Calculations on the reaction OH* + APTES → C9H22NO3Si* + H2O (APTES = (3-aminopropyl)triethoxysilane) on amorphous Al$_2$O$_3$ surface bearing 7.2 OH groups per nm² (slab cell with a surface area of 1.11 nm²) with r2SCAN+rVV10 (remark: crowded by its periodic images; one patch of a glass that a learned potential made; the slab has a lower form) yield a Bader atomic charge of the Al atom taking part in the reaction, at the transition state of 2.58 e, a Bader atomic charge of the O atom taking part in the reaction, at the transition state of -1.29 e, a Bader atomic charge of the N atom taking part in the reaction, at the transition state of -1.42 e and a Bader atomic charge of the H atom taking part in the reaction, at the transition state of 0.57 e.